DFT results

We ran PBE with spin-orbit coupling on Heusler Co2FeGe and found that its magnetostriction λ100 in PBE is 19 ppm, its magnetostriction λ111 in PBE is 46 ppm and its polycrystalline magnetostriction in PBE is 35 ppm. We ran PBE+U on F6TcV [R-3, #148] and found that its formation energy is -2.75 eV per atom. When Ac7Cl25K4 [Pm, #6] is calculated with HSEsol, the computed least direct gap is 6.03 eV, the computed band gap with spin-orbit coupling is 5.93 eV, the density is 4.22 g/cm³ and the energy above competing phases is 18 meV/atom. We ran r2SCAN on Cd3Cu2P10 [R3m, #160] and found that its formation energy is -0.19 eV per atom. We ran r2SCAN on CuGd2MnO6 [P2_1/c, #14] and found that its density is 7.88 g/cm³, its energy above competing phases is -14 meV/atom and its cohesive energy is 5.90 eV/atom. When LaFeO2 [R-3m] is calculated with r2SCAN+U, the largest atomic moment is 2.92 μB, the magnetisation is 0.00 T and the lead of parallel spins over the best other order is -213.3 meV per magnetic atom. We ran r2SCAN on PPtY [P6_3/mmc, #194] and found that its net magnetic moment is 0.00 μB per atom. When LiLaN2 [Amm2] is calculated with r2SCAN, the volume is 12.9 Å³ per atom.